First-principles data

- tetragonal ordered Hf0.8Ti0.2N (100) surface [No. 87], 7.0 Å thick film: HSE06 work function Φ 2.35 eV
- rhombohedral V2Mo2Al3 (0001) surface [No. 166], 6.1 Å thick film: r2SCAN work function Φ 4.34 eV
- tetragonal YCuBi2 (101) surface [No. 129], 8.1 Å thick film: LDA work function Φ 4.28 eV
- cubic ordered NbW0.5Mo0.5 (110) surface [No. 216], 9.0 Å thick film: MGGAC work function Φ 4.65 eV
- tetragonal Zr2Rh2Ag (100) surface [No. 127], 7.5 Å thick film: r2SCAN work function Φ 3.66 eV
- TaSiP, slab cut parallel to the (100) plane, thickness t ≈ 8 Å (ordered-cell indices): mBEEF work function Φ 4.84 eV
- tetragonal MoPt4 (100) surface [No. 87], 15.5 Å thick film: PBEsol work function Φ 5.33 eV
- NbPt4Pd2, slab cut parallel to the (110) plane, approximately 11 Å thick, indexed in the ordered unit cell, with Au on the outermost Pd sites: r2SCAN work function Φ 5.21 eV
- tetragonal ScZr2Zn5 (100) surface [No. 139], 8.9 Å thick film: r2SCAN work function Φ 3.98 eV
- orthorhombic Pd5Ag (010) surface [No. 65], 17.6 Å thick film: PBEsol work function Φ 5.27 eV
- hexagonal HfPdIn (10-10) surface [No. 189], 19.7 Å thick film: HSE06 work function Φ 4.23 eV
- monoclinic Sc2FeSi2 (010) surface [No. 12], 3.9 Å thick film: HSE06 work function Φ 3.69 eV